At the DFT-r2SCAN level, ordered SrSe$_{0.2}$S$_{0.8}$ [I4/mmm] shows a shear modulus of 34 GPa and a Young's modulus of 83 GPa. At the DFT-r2SCAN level, Cu$_2$SiSe$_3$ [Cc] shows a shear modulus of 32 GPa and a Young's modulus of 83 GPa. According to r²SCAN+rVV10, CaSbF$_5$ [Cmcm] has a shear modulus of 28 GPa and a Young's modulus of 73 GPa. According to DFT-r2SCAN, Hf2Mn [Fd-3m] (no spin) has a shear modulus of 61.5 GPa and a Young's modulus of 162 GPa.